When the gas-phase reaction ZrF2Cl2 → ZrF2Cl + Cl is calculated with ωB97M-V//PBE0-D3(BJ) (remark: not checked against measurements), the BDE at 298 K is 486.8 kJ/mol, the G(products) − G(reactants) at 298 K and 1 bar is 446 kJ/mol, the G(products) − G(reactants) at 500 K and 1 bar is 418 kJ/mol and the G(products) − G(reactants) at 700 K and 1 bar is 391 kJ/mol.

We ran PBE0-D3(BJ) on the gas-phase reaction WBr2 → WBr + Br (remark: a ground state's spin is unsure) and found that its BDE at 298 K is 372.9 kJ/mol and its reaction entropy at 298 K and 1 bar is 113 J/(mol K).

When the gas-phase reaction BCl2(NEt2) → BCl2 + NEt2 is calculated with PBE0-D3(BJ) (remark: not checked against measurements), the BDE at 298 K is 503.3 kJ/mol and the reaction entropy at 298 K and 1 bar is 199 J/(mol K).

We ran ωB97M(2)//PBE0-D3(BJ) on the gas-phase reaction GaMe2(OMe) → GaMe(OMe) + Me (remark: not checked against measurements) and found that its BDE at 298 K is 318.0 kJ/mol.

When the gas-phase reaction HfCl4(OMe2) → HfCl4 + Me2O is calculated with PBE0-D3(BJ) (remark: not checked against measurements), the BDE at 298 K is 64.6 kJ/mol and the reaction entropy at 298 K and 1 bar is 149 J/(mol K).

We ran ωB97M(2)//PBE0-D3(BJ) on the gas-phase reaction InMe2F → InMe2 + F (remark: not checked against measurements) and found that its BDE at 298 K is 507.9 kJ/mol.

When the gas-phase reaction GeH3Me → GeH2Me + H is calculated with PBE0-D3(BJ), the BDE at 298 K is 342.2 kJ/mol and the reaction entropy at 298 K and 1 bar is 127 J/(mol K).

We ran r²SCAN-D4//PBE0-D3(BJ) on the gas-phase reaction Zn(EtCp)2 → Zn(EtCp) + EtCp (remark: not checked against measurements) and found that its BDE at 298 K is 229.4 kJ/mol.

We ran r²SCAN-D4//PBE0-D3(BJ) on the gas-phase reaction AlMe3(NMe3) → AlMe3 + NMe3 (remark: this method missed its lab check) and found that its BDE at 298 K is 115.1 kJ/mol.

When the gas-phase reaction Hf(NMe2)3 → Hf(NMe2)2 + NMe2 is calculated with CCSD(T)//PBE0-D3(BJ) (remark: not checked against measurements), the BDE at 298 K is 352.0 kJ/mol.

We ran CCSD(T)//PBE0-D3(BJ) on the gas-phase reaction Si(NH2)2(NMe2)2 → Si(NH2)(NMe2)2 + NH2 (remark: not checked against measurements) and found that its BDE at 298 K is 466.8 kJ/mol.

We ran PBE0-D3(BJ) on the gas-phase reaction Te(SiH3)Cl → TeCl + SiH3 (remark: spin-orbit coupling is treated only roughly) and found that its BDE at 298 K is 243.4 kJ/mol and its reaction entropy at 298 K and 1 bar is 138 J/(mol K).

When the gas-phase reaction GaHMe2 → GaHMe + Me is calculated with r²SCAN-D4//PBE0-D3(BJ) (remark: not checked against measurements), the BDE at 298 K is 293.4 kJ/mol.

When the gas-phase reaction GaCl2(OiPr) → GaCl(OiPr) + Cl is calculated with ωB97M-V//PBE0-D3(BJ) (remark: not checked against measurements), the BDE at 298 K is 409.5 kJ/mol, the G(products) − G(reactants) at 298 K and 1 bar is 371 kJ/mol, the G(products) − G(reactants) at 500 K and 1 bar is 344 kJ/mol and the G(products) − G(reactants) at 700 K and 1 bar is 317 kJ/mol.

We ran PBE0-D3(BJ) on the gas-phase reaction Mo(EtCp)(CO)2(NO) → Mo(EtCp)(CO)2 + NO (remark: not checked against measurements; a ground state's spin is unsure) and found that its BDE at 298 K is 337.4 kJ/mol and its reaction entropy at 298 K and 1 bar is 174 J/(mol K).

When the gas-phase reaction PbEt4 → PbEt3 + Et is calculated with ωB97M-V//PBE0-D3(BJ), the BDE at 298 K is 217.3 kJ/mol, the G(products) − G(reactants) at 298 K and 1 bar is 164 kJ/mol, the G(products) − G(reactants) at 500 K and 1 bar is 126 kJ/mol and the G(products) − G(reactants) at 700 K and 1 bar is 87 kJ/mol.

When the gas-phase reaction NbO(NMe2)3 → NbO(NMe2)2 + NMe2 is calculated with ωB97M(2)//PBE0-D3(BJ) (remark: not checked against measurements), the BDE at 298 K is 353.2 kJ/mol.

We ran ωB97M-V//PBE0-D3(BJ) on the gas-phase reaction WI3 → WI2 + I and found that its BDE at 298 K is 277.6 kJ/mol, its G(products) − G(reactants) at 298 K and 1 bar is 236 kJ/mol, its G(products) − G(reactants) at 500 K and 1 bar is 206 kJ/mol and its G(products) − G(reactants) at 700 K and 1 bar is 177 kJ/mol.

When the gas-phase reaction Zn(OMe)2 → Zn(OMe) + OMe is calculated with PBE0-D3(BJ) (remark: not checked against measurements), the BDE at 298 K is 319.2 kJ/mol and the reaction entropy at 298 K and 1 bar is 161 J/(mol K).

We ran r²SCAN-D4//PBE0-D3(BJ) on the gas-phase reaction Mo(C4H6)(CO)4 → Mo(CO)4 + butadiene (C4H6: butadiene) (remark: not checked against measurements) and found that its BDE at 298 K is 199.6 kJ/mol.

When the gas-phase reaction Ba(dmae)2 → Ba(dmae) + dmae (dmae: 2-dimethylaminoethoxo) is calculated with r²SCAN-D4//PBE0-D3(BJ) (remark: not checked against measurements), the BDE at 298 K is 390.6 kJ/mol.

We ran PBE0-D3(BJ) on the gas-phase reaction SiH3Et → SiH3 + Et and found that its BDE at 298 K is 338.1 kJ/mol and its reaction entropy at 298 K and 1 bar is 175 J/(mol K).

We ran PBE0-D3(BJ) on the gas-phase reaction SnMe(NH2)3 → Sn(NH2)3 + Me and found that its BDE at 298 K is 260.6 kJ/mol and its reaction entropy at 298 K and 1 bar is 148 J/(mol K).

When the gas-phase reaction GaH2(SiH3) → GaH2 + SiH3 is calculated with ωB97M-V//PBE0-D3(BJ) (remark: not checked against measurements), the BDE at 298 K is 288.1 kJ/mol, the G(products) − G(reactants) at 298 K and 1 bar is 248 kJ/mol, the G(products) − G(reactants) at 500 K and 1 bar is 221 kJ/mol and the G(products) − G(reactants) at 700 K and 1 bar is 194 kJ/mol.

We ran r²SCAN-D4//PBE0-D3(BJ) on the gas-phase reaction TaCl4(NH2) → TaCl3(NH2) + Cl and found that its BDE at 298 K is 393.4 kJ/mol.

We ran r²SCAN-D4//PBE0-D3(BJ) on the gas-phase reaction GaMe2(OH) → GaMe2 + OH (remark: not checked against measurements) and found that its BDE at 298 K is 443.2 kJ/mol.

We ran PBE0-D3(BJ) on the gas-phase reaction Si(NMe2)3(NEt2) → Si(NMe2)2(NEt2) + NMe2 (remark: not checked against measurements) and found that its BDE at 298 K is 389.4 kJ/mol and its reaction entropy at 298 K and 1 bar is 219 J/(mol K).

When the gas-phase reaction CBr → C + Br is calculated with ωB97M(2)//PBE0-D3(BJ), the BDE at 298 K is 323.0 kJ/mol.

We ran CCSD(T)//PBE0-D3(BJ) on the gas-phase reaction W(vinyl)Cl5 → WCl5 + vinyl (remark: not checked against measurements; spin-orbit coupling is treated only roughly) and found that its BDE at 298 K is 133.1 kJ/mol.

We ran r²SCAN-D4//PBE0-D3(BJ) on the gas-phase reaction Zr(NMe2)3(dmae) → Zr(NMe2)3 + dmae (dmae: 2-dimethylaminoethoxo) (remark: not checked against measurements) and found that its BDE at 298 K is 465.1 kJ/mol.

When the gas-phase reaction InMe → In + Me is calculated with r²SCAN-D4//PBE0-D3(BJ) (remark: not checked against measurements; spin-orbit coupling is treated only roughly), the BDE at 298 K is 199.5 kJ/mol.

We ran CCSD(T)//PBE0-D3(BJ) on the gas-phase reaction ZnMe(SMe) → ZnMe + SMe (remark: not checked against measurements) and found that its BDE at 298 K is 337.0 kJ/mol.